Simulation summary

hybrid DFT (HSE06) run on O dangling bond (backed by one Ge) with added H near the interface of GeO2 on Ge(001) (model 2), 4.3 Å into the amorphous GeO2 from interface 2 (remark: one site in one model; a lower structure may be missing; not checked against measurements) finished: H dissociation energy to an interstitial site 4.1 Å into a-GeO2, EF at the Ge VBM (positive if bound) = 1.96 eV, H binding energy (positive if bound) relative to interstitial H 4.1 Å into amorphous GeO2, Fermi level at mid-gap of Ge = 1.96 eV